ThCr2Si2-type BaRh₂As₂, neutral barium vacancy, vs. pure elements, 25 atoms/cell
functional: PET-MAD-S 1.6 (machine-learned potential)
defect formation enthalpy ΔH_f: 2.65 eV

monoclinic ordered BiSbSe₀.₅Te₂.₅ (Cm, monoclinic), neutral antisite selenium on the bismuth sublattice (site 2 of 2), vs. pure elements, 30 atoms/cell
functional: r2SCAN+D3(BJ)
defect formation enthalpy ΔH_f: 1.68 eV

trigonal InGa₂N₃ (indium gallium nitride) (P3m1, trigonal), neutral antisite indium on the gallium sublattice (site 4 of 4), vs. pure elements, 36 atoms/cell
functional: SevenNet-0 (machine-learned potential)
defect formation enthalpy ΔH_f: 1.07 eV

monoclinic ordered Ge₀.₂₅Si₀.₇₅O₂ (C2, monoclinic), neutral oxygen vacancy (site 4 of 4), vs. pure elements, 24 atoms/cell
functional: GGA-PBE
remark: doubtful: it includes the strain energy of another functional's geometry
defect formation enthalpy ΔH_f: 4.79 eV

PtPdSi (I-4m2), neutral Si vacancy, 24-atom cell, from the pure elements
functional: PET-MAD-S 1.6 (machine-learned potential)
remark: doubtful
defect formation enthalpy ΔH_f: 2.06 eV

tetragonal MoGeSi (I4mm, tetragonal), neutral molybdenum vacancy, vs. pure elements, 27 atoms/cell
functional: PET-OMat-S (machine-learned potential)
defect formation enthalpy ΔH_f: 2.99 eV

In2Al4NAs5 (P3m1), neutral As vacancy (site 2 of 5), 36-atom cell, from the pure elements
functional: GGA-PBE
remark: doubtful: it includes the strain energy of another functional's geometry
defect formation enthalpy ΔH_f: 3.33 eV

willemite-II Si₃N₄ (I-43d, cubic), neutral silicon vacancy, N-rich limit, 28-atom supercell
functional: LDA
remark: doubtful: it includes the strain energy of another functional's geometry
defect formation enthalpy ΔH_f: 7.77 eV